PBEsol predicts that the (010) surface of RbC2N3 [Pbcm] (9.8 Å film) has an electron affinity (EA) of 1.8 eV.

PBE predicts that a sheet of Sc3Sb3Se2STe6 (remark: doubtful) has an electron affinity (EA) of 2.7 eV.

PBE predicts that a (010)-oriented surface of indium gallium aluminum phosphide (InGaAl2P4) [Cm] (4.0 Å film) has an electron affinity (EA) of 3.7 eV.

HSE06@PBE predicts that a (10-10)-oriented surface of magnesium lithium phosphide (MgLiP) [P-62m] (5.7 Å film) has an electron affinity (EA) of 3.3 eV.

LDA predicts that a (11-20)-oriented Al2GaPAs2 surface [P3m1] (4.0 Å film) has an electron affinity (EA) of 4.0 eV.

PBE+D3(BJ) predicts that a sheet of SnGeSe4 [P2/m] (2 layers) has an electron affinity (EA) of 5.4 eV.

PBEsol+SOC predicts that a (111) film of Rb2S (about 9 Å thick, with Cs for the outermost Rb) has an electron affinity (EA) of 0.9 eV.

rVV10 predicts that a sheet of lead dibromide (PbBr2) [R-3m] (3 layers) has an electron affinity (EA) of 4.5 eV.

PBE predicts that a (11-20)-oriented SnSiC2 surface [P6_3mc] (5.0 Å film) has an electron affinity (EA) of 4.5 eV.

rSCAN predicts that a sheet of ZrSSe [P3m1] (2 layers) (remark: doubtful) has an electron affinity (EA) of 5.2 eV.

PBE predicts that the (11-20) surface of KCaCO3F [P-6m2] (5.2 Å film) has an electron affinity (EA) of 1.7 eV.

LDA predicts that a (010)-oriented Cu2ClBr surface [Pmc2_1] (6.6 Å film) has an electron affinity (EA) of 3.9 eV.

PBEsol gives the (11-20) surface of 2H-CuAlO2 [P63/mmc] (4.3 Å film) an electron affinity (EA) of 3.3 eV.

LDA predicts that the (100) surface of alpha-PbO2-type GeO2 [Pbcn] (4.3 Å film) has an electron affinity (EA) of 6.5 eV.

HSE06@PBE gives a (100)-oriented beta-AlGaO3 surface (17.3 Å film) an electron affinity (EA) of 2.9 eV.

PBE predicts that a (001)-oriented surface of hafnium titanate (HfTiO4) [P2/c] (10.3 Å film) has an electron affinity (EA) of 3.8 eV.